Simulation summary

r2SCAN run on IrGe4 in #152, point defect Zn_{Ge} (site 2 of 3), 1 in 24 finished: ΔE_sub = 0.5 eV
r2SCAN run on Hf3GaC in #63 (remark: doubtful: it includes the strain energy of another functional's geometry) finished: ΔH_f = -0.8 eV per atom
r2SCAN run on Ca3WN3 in #176, (0001) surface, 12.5 Å film (remark: doubtful: the reference from which the result counts may be unsound) finished: surface formation energy = 0.7 J/m^2
r2SCAN run on Zr2NiGe2 in #12, point defect Pd_{Ni}, 1 in 6 finished: ΔE_sub = 0.0 eV
AM05 run on rhombohedral barium bismuthate in #148 finished: computed gap between the highest occupied and lowest unoccupied levels = 0.195 eV
HSE06 run on Ba2PbPdO4 in I4/mmm (remark: doubtful: it includes the strain energy of another functional's geometry) finished: alloy formation enthalpy from the I4/mmm parent compounds Ba3PdO4 and Pb3PdO4 = -79.71 meV atom⁻¹
r2SCAN run on PdAu2Cu2Zn2 in #12 finished: a = 8.557 Å, b lattice parameter = 3.712 Å, c = 6.404 Å, theoretical density = 12.49 g/cm3, mean distance to the closest neighbouring atom = 2.652 Å, β (conventional cell) = 97.76 deg
PBEsol+DMFT run on Li2NiO2 in #164, (0001) surface, 4.9 Å film finished: maximum PM-phase persistent d-shell moment = 1.890 Bohr magnetons, instantaneous d-shell moment (maximum over sites) = 1.918 Bohr magnetons
MACE-MPA-0 (machine-learned potential) run on Fe6SiGe2 in #157, point defect Vac_{Fe} (q = 0) (13-fold site), 27-atom cell, from the pure elements finished: E_form = 0.9 eV
HISS run on Nb2Co3Cu in #166, point defect Vac_{Cu} (q = 0), 24-atom cell finished: spin polarization near the Fermi level = 19.34 %, largest single-site spin moment (m_max) = 2.078 Bohr magnetons
r2SCAN run on WAgCu, film, in (100) orientation,, about 11 Å thick, with Au for the outermost Ag finished: WF = 4.6 eV
HSE06 run on W3MoSe2Te6 in #156, point defect W_{i} (q = 0), 36-atom cell (remark: doubtful: the cells may differ in a second way, such as a distortion that only some of them made, so their differences needn't come from the stated change) finished: computed gap between the highest occupied and lowest unoccupied levels = 0.000 eV
vdW-DF-cx run on InBiTe2 in #166, (11-20) surface, 4.5 Å film finished: ionisation energy = 4.5 eV
r2SCAN+SOC run on SnSi3 in #156, point defect Vac_{Sn} (q = 0) (site 2 of 2), 32-atom cell (remark: doubtful: a label or description may not fit the structure that was computed) finished: electronic DOS in a window of about ±0.4 eV centered on the Fermi energy = 0.123 states/eV per atom
PET-OMat-S (machine-learned potential) run on BaPdIn in #12 finished: bulk modulus K = 28 GPa
LDA run on VAu2 in Cmcm finished: electronic DOS in a window of about ±0.4 eV centered on the Fermi energy = 1.187 states/eV per atom, spin polarization near the Fermi level = 46.05 %, largest single-site spin moment (m_max) = 1.300 Bohr magnetons